Calculated properties

| Formula | Space group | Case | Functional | Result |
|---|---|---|---|---|
| CBrAs | R3m | - | MACE-MPA-0+D3(BJ) (machine-learned potential) | second-order elastic constant C11 6.78 GPa; second-order elastic constant C12 5.35 GPa; second-order elastic constant C13 3.56 GPa; second-order elastic constant C33 57.03 GPa; second-order elastic constant C44 -0.36 GPa |
| LaPb | Pm-3m | constrained to the LaIn lattice | MACE-MPA-0 (machine-learned potential) | second-order elastic constant C11 23.23 GPa; second-order elastic constant C12 68.85 GPa; second-order elastic constant C44 6.31 GPa |
| MnNi15 | Pm-3m | - | MEAM (force field) | second-order elastic constant C11 100.1 GPa; second-order elastic constant C12 218.2 GPa; second-order elastic constant C44 147.1 GPa |
| Cs2FeH4 | I4/mmm | - | SevenNet-0 (machine-learned potential) | second-order elastic constant C11 11.36 GPa; second-order elastic constant C12 4.31 GPa; second-order elastic constant C13 6.13 GPa; second-order elastic constant C33 16.76 GPa; second-order elastic constant C44 -6.40 GPa |
| CoSn8 | P-62m | - | PET-OMat-S (machine-learned potential) | second-order elastic constant C11 36.07 GPa; second-order elastic constant C12 39.97 GPa; second-order elastic constant C13 36.85 GPa; second-order elastic constant C33 64.81 GPa; second-order elastic constant C44 14.86 GPa |
| PbHgSSe | R-3m | - | PET-MAD-S 1.6 (machine-learned potential) | second-order elastic constant C11 68.28 GPa; second-order elastic constant C12 62.76 GPa; second-order elastic constant C13 44.95 GPa; second-order elastic constant C33 83.90 GPa; second-order elastic constant C44 -1.21 GPa |
| LuGaH4F2 | I4/mmm | - | SevenNet-l3i5 (machine-learned potential) | second-order elastic constant C11 62.30 GPa; second-order elastic constant C12 50.13 GPa; second-order elastic constant C13 17.97 GPa; second-order elastic constant C33 239.4 GPa; second-order elastic constant C44 -1.77 GPa |
| Na2MgSnS4 | I-42m | - | BLYP+D3 | second-order elastic constant C11 35.61 GPa; second-order elastic constant C12 35.75 GPa; second-order elastic constant C13 8.15 GPa; second-order elastic constant C33 97.39 GPa; second-order elastic constant C44 5.15 GPa |